Calculated properties

orthorhombic Y2(CO3)2(C2O4)·2H2O (Cmcm, #63) / r2SCAN+rVV10 shifted to the HSE06 gap / static index of refraction (electronic only): 1.56 / electronic dielectric constant: 2.44 / refractive index n (λ = 589 nm): 1.57 / birefringence Δn at long wavelengths: 0.046 / birefringence at a wavelength of 589 nm: 0.050 / ν_d: 57
monoclinic K2TiI2Br4 (C2/m, #12) / r2SCAN+rVV10 shifted to the HSE06 gap / static index of refraction (electronic only): 2.16 / electronic dielectric constant: 4.65 / refractive index n (λ = 589 nm): 2.56 / birefringence Δn at long wavelengths: 0.123 / birefringence at a wavelength of 589 nm: 0.316 / direct absorption edge (α = 1 μm⁻¹): 2.31 eV
monoclinic RbCrH2F6 (C2/c, #15) / r2SCAN+U+rVV10 shifted to the HSE06 gap / static index of refraction (electronic only): 1.44 / electronic dielectric constant: 2.06 / refractive index n (λ = 589 nm): 1.44 / birefringence Δn at long wavelengths: 0.052 / birefringence at a wavelength of 589 nm: 0.053 / ν_d: 78
orthorhombic Sr2ZnAs2 (Ibam, #72) / r2SCAN+rVV10 shifted to the HSE06 gap / static index of refraction (electronic only): 2.95 / electronic dielectric constant: 8.69 / refractive index n (λ = 589 nm): 3.52 / birefringence Δn at long wavelengths: 0.146 / birefringence at a wavelength of 589 nm: 0.238 / direct absorption edge (α = 1 μm⁻¹): 1.64 eV
C6H10GdN3O11P2 (C2/c) / r2SCAN+rVV10 shifted to the HSE06 gap / static index of refraction (electronic only): 1.64 / electronic dielectric constant: 2.70 / refractive index n (λ = 589 nm): 1.66 / birefringence Δn at long wavelengths: 0.107 / birefringence at a wavelength of 589 nm: 0.117 / ν_d: 47
monoclinic CsNaCdCl4 (P21/m, #11) / r2SCAN+rVV10 shifted to the HSE06 gap / static index of refraction (electronic only): 1.65 / electronic dielectric constant: 2.72 / refractive index n (λ = 589 nm): 1.67 / birefringence Δn at long wavelengths: 0.037 / birefringence at a wavelength of 589 nm: 0.039 / ν_d: 41
rhombohedral Rb6PoO6 (R-3, #148) / r2SCAN shifted to the HSE06 gap / static index of refraction (electronic only): 1.80 / electronic dielectric constant: 3.23 / refractive index n (λ = 589 nm): 1.87 / birefringence Δn at long wavelengths: 0.007 / birefringence at a wavelength of 589 nm: 0.008 / direct absorption edge (α = 1 μm⁻¹): 3.02 eV
tetragonal Rb5LiO2Se (P4/mmm, #123) / r2SCAN+rVV10 shifted to the HSE06 gap / static index of refraction (electronic only): 1.75 / electronic dielectric constant: 3.05 / refractive index n (λ = 589 nm): 1.85 / birefringence Δn at long wavelengths: 0.015 / birefringence at a wavelength of 589 nm: 0.032 / direct absorption edge (α = 1 μm⁻¹): 2.39 eV